Pb2Te3 (C2/c), holes / HSE06 + SOC / peak thermoelectric power factor per relaxation time at 300 K: 16 ×10¹⁰ W/(m K² s) / peak thermoelectric power factor per relaxation time at 600 K: 38 ×10¹⁰ W/(m K² s) / peak thermoelectric power factor per relaxation time at 900 K: 55 ×10¹⁰ W/(m K² s)
monoclinic VZrO4F (C2/m), n-type conduction / r2SCAN + SOC / peak thermoelectric power factor per relaxation time at 300 K: 6.1 ×10¹⁰ W/(m K² s) / peak thermoelectric power factor per relaxation time at 600 K: 14 ×10¹⁰ W/(m K² s) / peak thermoelectric power factor per relaxation time at 900 K: 18 ×10¹⁰ W/(m K² s)